* Nb2TcOs (space group Fm-3m), (110) surface: DFT-r2SCAN surface energy 2.47 J/m²
* ZrCuGa2 (space group P4/mmm, tetragonal), (212) facet: DFT-r2SCAN surface energy 1.67 J/m²
* Cu2VO3(AsO4) (space group P-1, triclinic), (001) facet: r²SCAN+U+rVV10 surface energy 0.82 J/m²
* Ba2CdSb2 (space group Cmc21), (150) surface: r²SCAN+rVV10 surface energy 0.65 J/m²
* Lu3Pd4 (space group R-3, rhombohedral), (3-2-12) facet: r²SCAN+rVV10 surface energy 1.59 J/m²
* TcCuAl2 (space group P4/mmm), (101) surface: DFT-r2SCAN surface energy 2.14 J/m²
* MgAl2GeN4 (space group I-42m, tetragonal), (110) facet: DFT-r2SCAN surface energy 2.22 J/m²
* WC-type NbN (space group P-6m2), (10-10) surface: r²SCAN+rVV10 surface energy 3.21 J/m²
* TiTcGa (space group I4mm, tetragonal), (001) facet: DFT-r2SCAN (remark: may be polar) surface energy 2.09 J/m²
* BiIn2GaS6 (space group P2_1/m, monoclinic), (20-1) facet: r²SCAN+rVV10 surface energy 0.36 J/m²
* Au2Sb3 (space group R-3m, rhombohedral), (10-11) facet: r²SCAN+rVV10 surface energy 0.61 J/m²
* Ce3Zr5O16 (space group C222, orthorhombic), (130) facet: DFT-r2SCAN surface energy 1.34 J/m²
* Sb4P3O16Se (space group Cm, monoclinic), (010) facet: r²SCAN+rVV10 (remark: perhaps lowered by a distortion) surface energy 0.85 J/m²
* Ba3Si6O9N4 (space group P3, trigonal), (10-11) facet: DFT-r2SCAN surface energy 1.24 J/m²
* SrNi2Al9 (space group P6/mmm, hexagonal), (10-10) facet, spin-unpolarized: DFT-r2SCAN surface energy 1.08 J/m²
* monoclinic LiYO2, (121) facet: DFT-r2SCAN surface energy 0.99 J/m²